Calculated properties

1. Au₂ReCl₆ [P2/c, monoclinic]: r²SCAN+rVV10 E_f -0.62 eV per atom
2. Cs₂CdCrCl₆ [I4/mmm, tetragonal]: r²SCAN+U+rVV10 E_f -1.79 eV per atom
3. CsTa₃S₆ [P6̄2m, hexagonal]: r²SCAN+rVV10 E_f -1.39 eV per atom
4. RaCuScSe₂S [Cmcm, orthorhombic]: HSE06 E_f -1.72 eV per atom
5. Li₃Mn₃GeAs₂ [P6̄2m, hexagonal]: r2SCAN E_f -0.50 eV per atom
6. Tm₂S₃ [Fddd, orthorhombic]: HSE06 E_f -2.31 eV per atom
7. Y₂Co₉Ni₆Cu₂ [C2/m, monoclinic]: r2SCAN E_f -0.11 eV per atom
8. PaPt₂Ga [P6₃/mmc, hexagonal]: r2SCAN E_f -1.00 eV per atom
9. Li₂V₅O₁₂ [P1, triclinic]: r²SCAN+U E_f -2.35 eV per atom
10. TiV₂O₆ [Pmn2₁, orthorhombic]: r²SCAN+U E_f -2.73 eV per atom
11. NaVO₂ [P6₃/mmc, hexagonal]: r2SCAN E_f -2.40 eV per atom
12. Sr2SnTe3 [Pmn21]: r²SCAN+rVV10 E_f -1.43 eV per atom